First-principles data

DFT-r2SCAN run on CsBi2F7 (Cmmm), at 7.5 GPa finished: volume = 17.5 Å³ per atom
DFT-r2SCAN run on Lu2O2S (P63/mmc) finished: volume = 15.5 Å³ per atom